{"formula": "H6PtRb2", "sg": "Fm-3m", "case": "Ba_Rb", "xc": "the study of a defect in HSE06 (on r2SCAN's structures)", "donor level below the conduction-band bottom, by HSE06 [eV]": 0.47, "defect's deepest level by HSE06, from the nearer band edge [eV]": 0.47}